Simulation summary

With rVV10, we obtain for C3H3IN2O3 (space group P21/m) (at 1.5 GPa) a calculated band gap of 2.36 eV.
With HSE12s, we obtain for ordered AlP0.375Sb0.625 (space group P3m1) a calculated band gap of 0.64 eV.
With DFT-PBEsol, we obtain for Pd3MnLa2P4 (space group P-4m2) (remark: not the ground state) a calculated band gap of 0.00 eV.
Calculations on HfV4SiN2 (space group P-6m2) with HSE12s yield a calculated band gap of 0.00 eV.
Calculations on Pt3CaSi2 (space group P6/mmm) with BLYP yield a calculated band gap of 0.00 eV.
With DFT (LDA), we obtain for MgPd3 (space group I4/mmm) a calculated band gap of 0.00 eV.
Calculations on Al3CuPtNi (space group Pmm2) (at 5 GPa) with DFT-PBEsol yield a calculated band gap of 0.00 eV.
Calculations on GaMo3C2 (space group P6_3/mmc) with PBEsol+DMFT yield a calculated band gap of 0.00 eV.
With DFT-HSE06, we obtain for SnCdBeO4 (space group P-42_1m) a calculated band gap of 2.03 eV.
With DFT-HSE06, we obtain for Ge4SiC3 (space group Pmm2) (at 2 GPa) a calculated band gap of 0.49 eV.
Calculations on In8As7Sb (space group P-4m2) (+2.4% biaxial strain in the (001) plane) with DFT-HSE06 yield a calculated band gap of 0.00 eV.
With DFT-HSE06, we obtain for Zn2Pu (space group P6/mmm) a calculated band gap of 0.00 eV.